First-principles data

| Crystal | Case | Method | Remark | Quadrupole coupling C_Q of ¹⁷O [MHz] |
|---|---|---|---|---|
| amorphous multicomponent oxide with In, Ga and Zn cations in a mole ratio of 2:3:1 | O atom (bonded to 2 In and 2 Ga at 1.88 to 2.26 Å), non-defective cell, melt-quench realization 3 | LAK on r2SCAN geometries | such values missed their lab check; a learned potential made the glass | 2.96 |